Simulation summary

Within r2SCAN, a neutral Ag-site vacancy in Ca2Pd3Ag in P6_3/mmc (simulation box of 36 atoms) is found to have a mean outward shift of the defect site's first shell of neighbours of -0.033 Å and a largest shift of a host atom of 0.035 Å.
Within r2SCAN, Se replacing P (next to 3 Al and 1 Ga) in ordered In0.25Ga0.25Al0.5P in R3m (1 of 16 replaced) is found to have a lattice constant a of 3.963 Å, a lattice constant c of 38.54 Å, a mean distance from the doped site to its 4 nearest neighbours of 2.540 Å and a change in volume per atom of 0.860 %.
Ge replacing Al in Hf3AlN2 in P6_3/mmc (1 of 8 replaced) was studied in r2SCAN, where its substitution energy equals -0.2 eV.
Within rev-vdW-DF2, an isolated sheet of FeCoPBr in Pmm2 (1-layer-thick film) is found to have a density of states within about 0.2 eV of the Fermi level of 0.686 states/eV per atom.
Within HSE06, Sb replacing As (site 3 of 5) in Al2B4PAs5 in Cm (1 of 15 replaced) (remark: doubtful: it includes the strain energy of another functional's geometry) is found to have a substitution energy of 1.0 eV.
A neutral Sc vacancy (site 2 of 2) in YSc4In3N8 in P2/m (32-atom cell) was studied in r2SCAN (remark: doubtful: the moment doesn't fit the electron count, so bands are partly filled on this k-mesh), where its net spin moment of the cell equals 2.664 μB and its largest spin moment on one atom equals 0.328 μB.
The (0001) surface of MnIr2Al4 in R-3m (6.7 Å film) was studied in PBEsol, where its work function equals 4.1 eV.
Sb replacing Pd (site 2 of 2) in Ba2CaPd3O6 in Fmmm (1 of 6 replaced) was studied in PBEsol, where its net spin moment of the cell equals 1 μB and its largest spin moment on one atom equals 0.583 μB.
The (100) surface of Ni8SnAs2 in P-1 (t_film = 4.1 Å) was studied in r2SCAN, where its mean distance to the nearest neighbour equals 2.331 Å, its distance between the film's outermost nuclei equals 3.095 Å and its shortest distance between two atoms equals 2.265 Å.
YRh2PdGa4 in R-3m was studied in PBEsol, where its bulk modulus equals 124 GPa.
A sheet of LiInI4O12 in P-1 (1 layer) was studied in HSE06+D3, where its ionization potential equals 7.8 eV.
Within HSEsol, a slab model of the (010) surface of Ba3Cu2O5 (about 8 Å thick, orientation given in the ordered crystal's axes, with lead in place of the outermost barium) is found to have a net magnetic moment of 0.1 μB per atom.
Within PBEsol, the (010) surface of Cs2LiSb in Cmcm (t_film = 8.7 Å) is found to have a calculated band gap of 0.4 eV.
Within PBEsol, Fe2CoNi5 in Cmmm is found to have an energy of mixing from Co3Ni5 and Fe3Ni5 in the Cmmm structure of -35.89 meV/atom, a Poisson's ratio (Hill average) of 0.282, a longitudinal speed of sound in a polycrystal of 6.500 km/s, a transverse speed of sound in a polycrystal of 3.579 km/s and an elastic Debye temperature of 540.9 K.
The (010) surface of Ba2CaF6 in Immm (8.9 Å film) was studied in r2SCAN, where its mean distance to the nearest neighbour equals 2.359 Å, its distance between the film's outermost nuclei equals 8.739 Å and its shortest distance between two atoms equals 2.200 Å.
The (010) surface of Nb8Ir in Fmmm (t_film = 9.7 Å) was studied in HSE06, where its work function equals 3.9 eV.
Within BLYP, K4PdAs2 in R-3m is found to have a density of states within about 0.2 eV of the Fermi level of 0.880 states/eV per atom.
Within PET-MAD-S 1.6 (machine-learned potential), Cs2TlSb in P2_1/m is found to have a shear modulus (Hill average) of 5.43 GPa, a Young's modulus (Hill average) of 14.02 GPa, a Poisson's ratio (Hill average) of 0.291, a longitudinal speed of sound in a polycrystal of 1.912 km/s, a transverse speed of sound in a polycrystal of 1.037 km/s and an elastic Debye temperature of 94.34 K.
Within vdW-DF3-opt1, Zn substituting for Ni (site 3 of 4) in MoNi9Al2 in P4/mmm (1 in 36) (remark: doubtful: the average over energy may be far from the value at the Fermi level itself, and can even change the other way) is found to have a density of states within about 0.4 eV of the Fermi level of 0.646 states/eV per atom.
Within r2SCAN, the (10-10) surface of Sr3AuIn3Ge2 in P-62m (t_film = 6.5 Å) is found to have a surface energy of 0.9 J/m².
Within HSE06, the (010) surface of ordered Ge0.75Si0.25 in P2_1/m (11.8-Å-thick slab passivated with hydrogen) is found to have a distance between the film's outermost nuclei other than H of 9.941 Å and a shortest distance between two atoms other than H of 2.349 Å.
Within HSE06, the (110) surface of PdAuSn in I4mm (t_film = 10.0 Å) is found to have a work function of 4.6 eV.
LaAgF4 in P4/mmm was studied in r2SCAN, where its volume equals 16 Å³ per atom.
Within HSE12s, the (111) surface of Ti6CSb2 in Fm-3m (t_film = 19.1 Å) is found to have a work function of 4.1 eV.
Within MACE-MPA-0+D3(BJ) (machine-learned potential), neutral He in an interstitial position in KAgZrF6 in P312 (27-atom simulation cell, with respect to the elemental phases) is found to have a formation energy of -0.1 eV.
CdWSe4 in Pnc2 was studied in PBEsol, where its reflectance at 589 nm equals 49.08 %, its refractive index at 589 nm equals 2.503, its extinction coefficient at 589 nm equals 2.718, its refractive index at 193 nm equals 1.795 and its extinction coefficient at 193 nm equals 1.795.
The (100) surface of YMn2B2 in I4/mmm (t_film = 6.9 Å) was studied in LDA, where its net magnetic moment equals 0.7 μB per atom.
Within MACE-MPA-0 (machine-learned potential), Mg5ZnS5Se in R3 is found to have a formation energy of -1.3 eV per atom.
Within HSE06, the (100) surface of Pt2Sn in I4/mmm (t_film = 9.8 Å) is found to have a work function of 4.8 eV.
Within HSE12, an isolated sheet of AlB3N2P2 in Cm (1-layer-thick film) (remark: doubtful) is found to have an electron affinity of 3.2 eV.
Within vdW-DF, ordered CdS0.8Se0.2 in R-3m (remark: doubtful: it includes the strain energy of another functional's geometry) is found to have a formation energy of -0.6 eV per atom.
Within HSE06, the (001) surface of Ba2GeO4 in I4/mmm (t_film = 19.4 Å) is found to have a calculated band gap of 3.2 eV.